Compound, Symmetry, Case, Method, Result
Sr3TiMoO7, I4mm, "+1.6% uniaxial strain along [100], other dimensions held", PET-OMat-S (machine-learned potential), total energy per atom referenced to zero strain 2.211 meV atom⁻¹; uniaxial stress (tension positive) 3.056 GPa
Sr2ZrRuO6, P4/mmm, starting from the P4/mmm structure, GGA-PBE, density of states at the Fermi level 0.264 states/eV per atom; near-E_F spin polarization -80.79 %; largest on-site spin moment 1.097 Bohr magnetons